First-principles data

1. Br6 Ca2 Cs1 Tl1 (space group Fm-3m): HSEsol ΔH_f -1.89 eV atom⁻¹
2. Al1 B1 Eu1 S4 (space group I222): r2SCAN+rVV10 ΔH_f -1.34 eV atom⁻¹
3. As1 Ca1 Mn1 O5 (space group C2/c): r2SCAN+U ΔH_f -2.27 eV atom⁻¹
4. B4 Cd3 Mg1 O10 (space group P1): r2SCAN ΔH_f -2.23 eV atom⁻¹
5. Cl6 Cu1 Fe1 (space group P2/c): r2SCAN+U ΔH_f -0.72 eV atom⁻¹
6. B1 Mo1 O4 (space group I4_1/amd): r2SCAN+U ΔH_f -2.21 eV atom⁻¹
7. F12 Fe1 Li1 Ni4 (space group I4_1md): r2SCAN+U ΔH_f -2.47 eV atom⁻¹
8. WNCl2 (space group Cmcm): r2SCAN+U+rVV10 ΔH_f -0.55 eV atom⁻¹
9. K1 O3 Pa1 (space group Fd-3m): r2SCAN ΔH_f -3.31 eV atom⁻¹
10. KLiMg2H6 (space group P-31m): HSE06 ΔH_f -0.30 eV atom⁻¹
11. Be1 Fe2 Mn4 Si2 (space group Amm2): PBE ΔH_f -0.20 eV atom⁻¹
12. Lu2Hf3O9 (space group Cm): r2SCAN ΔH_f -3.80 eV atom⁻¹
13. H4 Lu1 Na1 O8 Si2 (space group I-4): r2SCAN+rVV10 ΔH_f -2.36 eV atom⁻¹
14. As1 Cl3 F6 (space group P2/c): r2SCAN+D4 ΔH_f -1.53 eV atom⁻¹
15. Cr1 Fe1 La2 O6 (space group P2_1/c): r2SCAN ΔH_f -2.98 eV atom⁻¹
16. Ag3 Cs1 O4 Ti1 (space group P-43m): r2SCAN+rVV10 ΔH_f -1.33 eV atom⁻¹